Calculated properties

Crystal & Symmetry & Functional & Remark & Piezoelectric matrix element e15 (stress-charge form) [C/m²] & Piezoelectric matrix element e31 (stress-charge form) [C/m²] \\
\hline
CuAl3As2Se2 & P-4m2 & r²SCAN & signs depend on the cell's orientation & -0.01 & -0.01 \\